Crystal	Symmetry	Functional	V/N [Å3/atom]
K4SnF3	I-43m	r2SCAN	23.9
GaNi<sub>2</sub>Si	P4/mmm, #123	r2SCAN	11.4
Ir<sub>4</sub>LaCsGe<sub>2</sub>Si<sub>2</sub>	P4/mmm, #123	r2SCAN	21.4
Sr3Hg9TeS11	P1	r2SCAN+rVV10	26.1
Al<sub>5</sub>GaMn<sub>4</sub>	C2/m, #12	r2SCAN	15.1
Sr<sub>4</sub>Ca<sub>6</sub>O<sub>26</sub>P<sub>6</sub>	P3, #143	r2SCAN	13.2
Bi<sub>2</sub>CrO<sub>12</sub>Se<sub>2</sub>	C2/c, #15	r2SCAN+rVV10	14.8
Ir<sub>3</sub>Ru<sub>2</sub>Sb<sub>5</sub>Te<sub>5</sub>	Pc, #7	r2SCAN+rVV10	22.3